[HSE06] alpha-quartz silicon dioxide (P3221, no. 154), N–Hf defect pair (N_O–Hf_Si), charge +1, spin 1, about C1 symmetry, nucleus: Hf with 5 O at 1.88 to 2.86 Å and 1 N at 2.33 Å, part of the defect, 2.33 Å from the atom with the most spin: Voronoi atomic spin population ρ = -0.021 electrons, l = 0 projected spin population in the atom's PAW sphere = -0.001 electrons, PAW-sphere p spin population of the atom = -0.001 electrons, d-orbital spin population in the atom's PAW sphere = -0.021 electrons
[DD-PBE0 on HSE06 geometries] diamond cubic Si (Fd-3m), Au on Si's site next to interstitial Cr, charge -1, spin 2, about Cs symmetry, nucleus: Si with 4 Si at 2.32 to 2.36 Å, 4.83 Å from the atom with the most spin (remark: sensitive to the k-mesh): Voronoi atomic spin population ρ = 0.032 electrons
[r²SCAN on HSE06 geometries] HfSiO4 (hafnium orthosilicate) (I41/amd, no. 141), substitutional Mn on the Hf site (Mn_Hf), charge +2, spin 5/2, about Cs symmetry, nucleus: Si with 4 O at 1.60 to 1.66 Å, 2.64 Å from the atom with the most spin: Voronoi atomic spin population ρ = 0.004 electrons
[DD-PBE0 on HSE06 geometries] 4H-SiC (P63mc), Ga on Si's site next to Ti on Si's site, 4H polytype, charge 0, spin 1/2, on the hexagonal site of Si and the quasi-cubic site of Si, about Cs symmetry, nucleus: Ti with 4 C at 1.97 to 2.01 Å, part of the defect, 3.7 Å from the atom with the most spin (remark: probably depends on the cell's size): Voronoi atomic spin population ρ = 0.000 electrons
[r²SCAN on HSE06 geometries] monoclinic hafnia (P21/c, no. 14), Cu–Si defect pair (Cu_i–Si_Hf), charge +2, spin 1/2, about C1 symmetry, nucleus: Hf with 7 O at 2.04 to 2.26 Å, 3.97 Å from the atom with the most spin: Voronoi atomic spin population ρ = 0.003 electrons
[r²SCAN on HSE06 geometries] β-Si3N4 (P63/m), interstitial Ir, charge +2, spin 1/2, about Ci symmetry, nucleus: Si with 4 N at 1.70 to 1.78 Å, 2.84 Å from the atom with the most spin, mean of 2 alike: Voronoi atomic spin population ρ = 0.000 electrons
[r²SCAN on HSE06 geometries] ordered Hf0.5Zr0.5O2 (Pc, no. 7), vacancy–Y defect pair (Vac_O–Y_Zr), polar orthorhombic phase, Hf and Zr in alternate (001) planes, charge +2, spin 1/2, on the O site with 1 Hf and 2 Zr at a mean 2.11 Å, about C1 symmetry, nucleus: Hf with 7 O at 2.07 to 2.24 Å, 2.11 Å from the atom with the most spin: Voronoi atomic spin population ρ = -0.007 electrons
[PBEsol on HSE06 geometries] MgO (magnesia), vacancy–Ti defect pair (Vac_Mg–Ti_Mg), charge -2, spin 1, about C2v symmetry, nucleus: Ti with 6 O at 2.09 to 2.21 Å, part of the defect and with the most spin: Voronoi atomic spin population ρ = 1.563 electrons